Calculations on the reaction SiH3N(C(CH3)(NCH(CH3)2))(CH(CH3)2)* → SiH2N(C(CH3)(NCH(CH3)2))(CH(CH3)2)* + H* on Ni-terminated δ-Ni2Si(100) (axes b < a < c) with r²SCAN+rVV10//rev-vdW-DF2 (remark: not checked against measurements) yield a ΔrE for separately adsorbed species of -0.49 eV. With r2SCAN meta-GGA, we obtain for the V_C-O_C associate in 4H-SiC (P63mc) (4H polytype, charge 0, on the C site with 4 Si at 1.89 Å and the C site with 4 Si at 1.88 to 1.90 Å) (remark: such values missed their lab check) a ΔEB(C 1s) relative to the perfect crystal (initial state, mean of 2 atoms 2.7 Å from the defect centre) of -0.08 eV, an initial-state shift in C 1s core-electron binding energy (ΔCEBE) from its perfect-crystal value, for a single atom 3.7 Å from the defect center of 0.15 eV, an initial-state C 1s BE shift vs. pristine bulk (one atom at 4.0 Å from the defect center, lower-valued of 2 distinct environments there) of 0.15 eV, an initial-state ΔEB(C 1s) w.r.t. perfect crystal (one atom at r = 4.0 Å from defect center, higher-valued of 2 site types at this r) of 0.31 eV, an initial-state shift in C 1s core-electron binding energy (ΔCEBE) from its perfect-crystal value, for a single atom 4.1 Å from the defect center of 0.19 eV and a ΔEB(C 1s) relative to the perfect crystal (initial state, mean of 2 atoms 4.3 Å from the defect centre) of 0.18 eV. With r²SCAN+rVV10, we obtain for initially bare Pt(111), after adsorbing 11.2 H per nm² (0.80 nm² cell) (remark: r2SCAN+rVV10's magnetism here may be an artefact) a mean Bader charge before modification of surface Pt bonded to 1 H of the added atoms of -0.05 e, a mean net atomic charge (Bader) after modification, surface Pt with 1 added H neighbours of 0.00 e, an initial mean bond distance to back-bonded Pt neighbours, intact bonds, for surface Pt that takes up 1 added H of 2.782 angstrom and a mean Pt–Pt back-bond length after modification, intact back bonds of surface Pt bonded to 1 added H of 2.784 angstrom. With harmonic transition-state theory on r²SCAN+rVV10//rev-vdW-DF2, we obtain for the reaction N2H4* + Cl* → NH2NH* + HCl* on Rh(211) (remark: the same calculation in rev-vdW-DF2 missed its lab check on barriers; freeing the products takes more than this barrier; the slab's lower magnetic state isn't used; a reactant or product has no intact minimum) a log10 of the forward rate constant in s⁻¹ at 200 °C, per site at unit coverages of -4.2, a log10 of the forward rate constant in s⁻¹ at 300 °C, per site at unit coverages of -1.0 and a log10 of the forward rate constant in s⁻¹ at 400 °C, per site at unit coverages of 1.3. Calculations on the reaction butanal → butanal* (bound by its C and its O) on amorphous WO3, OH coverage 4.1 nm⁻² (native WOx model) (1.46 nm² cell) with HSE06-D3(BJ)//r²SCAN+rVV10 (remark: not checked against measurements; one patch of a glass that a learned potential made) yield a reaction energy before product desorption, relative to the separated reactants of -0.61 eV. With HSE06 hybrid DFT, we obtain for HfO2 (polar orthorhombic, Pca2_1) co-doped with La on 12.5% and Ti on 6.25% of cation sites, with charge-compensating vacancies on 3.12% of the O sublattice (stress-free, one quasi-random Hf26La4Ti2O62 cell, single domain, axis 1 the long one and 3 along the polarization as counted from fluorite) (remark: not checked against measurements; the polar phase is strongly distorted; functionals disagree widely) a d33,f (clamped film, along c) of -3.45 pm/V. Calculations on gaseous ZrCp2Me2 (name: bis(cyclopentadienyl)dimethylzirconium) with ωB97M-V//ωB97X-D3(BJ) (remark: not checked against measurements) yield a vertical ionization potential of 8.58 eV, an adiabatic IE of 7.70 eV, an EA_adiab of 0.18 eV and a vertical detachment energy (VDE) of the anion of 0.38 eV. With r2SCAN meta-GGA, we obtain for the recoil ejection of O from the surface of fluorinated (-111) facet of m-HfO2 carrying 18.3 F per nm² (kick 25° from the outward normal at a random open azimuth to the O atom, which has 3 O-Hf bonds to the surface and lies 1.84 Å below the highest atom, 1.31 nm² cell at 0 K) (remark: not checked against measurements) an E_removal (neutral O to infinite separation, unrelaxed) of 9.90 eV. Calculations on a Zn atom (bonded to 4 O; to 5 O without the defect; 2.30 Å from the defect) at an O vacancy holding one H (charge -1; as H on metal; the missing O was bonded to 1 In, 1 Ga and 2 Zn; nearest metals Ga at 2.0 Å, In at 2.1 Å, Zn at 2.3 Å, Zn at 2.4 Å and In at 3.6 Å) in InGaZnO4 (amorphous) with HSE06 on r²SCAN geometries (remark: such values missed their lab check; a learned potential made the glass; it may ionize in a larger cell; metals trap two of the electrons, and in HSE06 such forms are almost never as stable as charge +1; the sign means little, as η is near 1) yield a ⁶⁷Zn quadrupole coupling constant (C_Q) of -29.6 MHz. With a collision-limit estimate on ωB97M-V//PBE0-D3(BJ), we obtain for the gas-phase reaction CH3Br → CH2Br + H (remark: not checked against measurements) a log10 of an upper bound on the high-pressure rate constant in s⁻¹ at 200 °C of -29.0, a log10 of an upper bound on the high-pressure rate constant in s⁻¹ at 300 °C of -20.8 and a log10 of an upper bound on the high-pressure rate constant in s⁻¹ at 400 °C of -15.1. Calculations on an isolated slab of 6 cation layers cleaved from bulk rutile TiO2 (P42/mnm) along the (100) plane (bare) with r²SCAN+rVV10 (remark: not checked against measurements) yield an abs. IP polar displacement, cations vs. anions, film center of 0.093 angstrom and a magnitude of the out-of-plane cation off-centering relative to the anions at the slab center of 0.000 angstrom. Calculations on a Si dangling bond with back-bonds to two Si and one O near the interface between SiO2 and Si0.75Ge0.25(001) pseudomorphic to Si (0.7 Å into the Si0.75Ge0.25 from interface 2, total charge 0, reaction: Si-H → bare Si + H in a nearby bond) with HSE06 + transition-state theory with a kT/h prefactor (remark: one path at one site in one model; this method missed its lab check) yield a log10 kf (kf in s⁻¹, ZPE-corrected) at 125 °C of -23.4, a log10 kf (kf in s⁻¹, ZPE-corrected) at 400 °C of -8.3, a log10 kr (s⁻¹, ZPE-corrected, T = 125 °C) of 3.9 and a log10 kr (s⁻¹, ZPE-corrected, T = 400 °C) of 7.8.